crystal, case, method, remark, slope of the migration barrier with tensile biaxial strain in the (001) plane (minimum over orientations) [meV/%], slope of the migration barrier with tensile biaxial strain in the (001) plane (maximum over orientations) [meV/%], slope of the migration barrier with tensile strain under uniaxial stress along [110] (minimum over orientations) [meV/%], slope of the migration barrier with tensile strain under uniaxial stress along [110] (maximum over orientations) [meV/%]
rock-salt magnesium oxide, "Ni interstitial migration, path: the lowest for long-range travel, charge +2", r2SCAN, a rival form or path lies close; the supercell may bias an open shell's anisotropy; not checked against measurements, -291, 137, -146, 65